PBEsol on r2SCAN+rVV10 geometries predicts that a slab of Pca2_1 Hf$_{0.5}$Zr$_{0.5}$O$_{2}$(111) in contact on both sides with the (111) surface of short-circuited platinum electrodes (6 cation planes thick, ordered alloy, fcc Pt strained to fit the film, abrupt single-domain model, polarization counted from cubic fluorite, with Nb in place of all the outermost cations and 1/2 O added for each outermost cation at its top interface, polarized toward the top interface) (remark: the same calculation in HSE06 missed its lab check; an electrode reconstructed; rough, as the potential in the film isn't linear; the film became distorted at an interface) has an electron injection barrier at the electrode from which the polarization points away of 2.17 eV, a Schottky barrier for electrons Φ$_{Bn}$ (P toward the contact) of 1.69 eV, a depth of the valence-band maximum below the electrode Fermi level (P away from the interface) of 1.90 eV and a p-type Schottky barrier with polarisation pointing towards the interface of 2.37 eV.
LDA on r2SCAN+rVV10 geometries predicts that a parallel-plate capacitor of wurtzite-type Al$_{0.67}$Sc$_{0.33}$N(0001) with both Mo(110) plates grounded (8 cation planes thick, ordered alloy with zigzag chains of the rarer cation, at +2% biaxial strain, bcc Mo strained to fit the film, abrupt single-domain model) (remark: the same calculation in HSE06 missed its lab check; the electrode is strained by up to 5.7%) has an electron injection barrier at the electrode from which the polarization points away of 0.53 eV, a Schottky barrier for electrons Φ$_{Bn}$ (P toward the contact) of 0.73 eV, a depth of the valence-band maximum below the electrode Fermi level (P away from the interface) of 1.79 eV and a p-type Schottky barrier with polarisation pointing towards the interface of 1.59 eV.
PBEsol on r2SCAN+rVV10 geometries gives ferroelectric orthorhombic (Pca2_1) Hf$_{0.5}$Zr$_{0.5}$O$_{2}$(001) sandwiched between short-circuited Si-terminated CoSi$_{2}$(001) electrodes (8 cation planes thick, ordered alloy, fluorite-type CoSi2 strained to fit the film, abrupt single-domain model, polarization counted from cubic fluorite, with 1/2 N added for each outermost cation at its top interface, polarized toward the top interface) (remark: the same calculation in HSE06 missed its lab check; the electrode is strained by up to 5.1%) an electron injection barrier at the electrode from which the polarization points away of 1.21 eV, a Schottky barrier for electrons Φ$_{Bn}$ (P toward the contact) of 0.81 eV, a depth of the valence-band maximum below the electrode Fermi level (P away from the interface) of 2.81 eV and a p-type Schottky barrier with polarisation pointing towards the interface of 3.21 eV.
r2SCAN+rVV10 predicts that a ferroelectric Pca2_1 Hf$_{0.5}$Zr$_{0.5}$O$_{2}$(001) film sandwiched between W(110) electrodes under short-circuit conditions (8 cation planes thick, ordered alloy, bcc W strained to fit the film, single domain, polarization counted from cubic fluorite, with Sn in place of all the outermost cations at its top interface, polarized away from the top interface) (remark: the same calculation in HSE06 missed its lab check; an interface reacted) has an electron injection barrier at the electrode from which the polarization points away of 2.33 eV, a Schottky barrier for electrons Φ$_{Bn}$ (P toward the contact) of 2.11 eV, a depth of the valence-band maximum below the electrode Fermi level (P away from the interface) of 2.29 eV and a p-type Schottky barrier with polarisation pointing towards the interface of 2.51 eV.
LDA on r2SCAN+rVV10 geometries predicts that a T-phase (P4mm) PbZr$_{0.5}$Ti$_{0.5}$O$_{3}$ (001) layer between two grounded Pd (001) contacts (17 cation planes thick, ending in (Zr,Ti)O2, ordered alloy, fcc Pd strained to fit the film, abrupt single-domain model) (remark: the same calculation in HSE06 missed its lab check; sensitive to spin) has an electron injection barrier at the electrode from which the polarization points away of 1.41 eV, a Schottky barrier for electrons Φ$_{Bn}$ (P toward the contact) of 0.33 eV, a depth of the valence-band maximum below the electrode Fermi level (P away from the interface) of 0.94 eV and a p-type Schottky barrier with polarisation pointing towards the interface of 2.03 eV.
PBEsol on r2SCAN+rVV10 geometries gives a ferroelectric Pca2_1 Hf$_{0.5}$Zr$_{0.5}$O$_{2}$(001) film sandwiched between Mo(110) electrodes under short-circuit conditions (8 cation planes thick, ordered alloy, bcc Mo strained to fit the film, abrupt single-domain model, polarization counted from cubic fluorite, with V in place of all the outermost cations and 1/2 O added for each outermost cation at its top interface, polarized away from the top interface) (remark: the same calculation in HSE06 missed its lab check; sensitive to spin) an electron injection barrier at the electrode from which the polarization points away of 1.90 eV, a Schottky barrier for electrons Φ$_{Bn}$ (P toward the contact) of 1.22 eV, a depth of the valence-band maximum below the electrode Fermi level (P away from the interface) of 2.16 eV and a p-type Schottky barrier with polarisation pointing towards the interface of 2.84 eV.
RPBE on r2SCAN+rVV10 geometries gives the TiN/o-HfO$_{2}$/TiN stack in short circuit ((001)-oriented Pca2_1 film, Ti-terminated (111) electrodes) (8 cation planes thick, rock-salt TiN strained to fit the film, abrupt single-domain model, polarization counted from cubic fluorite, with 1/2 O removed and 1/2 F added for each outermost cation at its top interface, polarized toward the top interface) (remark: the same calculation in HSE06 missed its lab check) an electron injection barrier at the electrode from which the polarization points away of 1.02 eV, a Schottky barrier for electrons Φ$_{Bn}$ (P toward the contact) of 0.92 eV, a depth of the valence-band maximum below the electrode Fermi level (P away from the interface) of 3.53 eV and a p-type Schottky barrier with polarisation pointing towards the interface of 3.64 eV.
RPBE on r2SCAN+rVV10 geometries predicts that a shorted capacitor of tetragonal (P4mm) PbZr0.5Ti0.5O3 (001) between Rh(001) electrodes (17 cation planes thick, ending in PbO, ordered alloy, fcc Rh strained to fit the film, single domain) (remark: the same calculation in HSE06 missed its lab check; the electrode is strained by up to 6.0%; an interface reacted) has an electron injection barrier at the electrode from which the polarization points away of 1.05 eV, a Schottky barrier for electrons Φ$_{Bn}$ (P toward the contact) of 1.07 eV, a depth of the valence-band maximum below the electrode Fermi level (P away from the interface) of 1.43 eV and a p-type Schottky barrier with polarisation pointing towards the interface of 1.42 eV.
RPBE on r2SCAN+rVV10 geometries gives a ferroelectric Pca2_1 ZrO$_{2}$(001) film sandwiched between W(110) electrodes under short-circuit conditions (8 cation planes thick, bcc W strained to fit the film, abrupt single-domain model, polarization counted from cubic fluorite, with 1/2 O added for each outermost cation at its top interface, polarized toward the top interface) (remark: the same calculation in HSE06 missed its lab check) an electron injection barrier at the electrode from which the polarization points away of 1.34 eV, a Schottky barrier for electrons Φ$_{Bn}$ (P toward the contact) of 1.09 eV, a depth of the valence-band maximum below the electrode Fermi level (P away from the interface) of 2.62 eV and a p-type Schottky barrier with polarisation pointing towards the interface of 2.86 eV.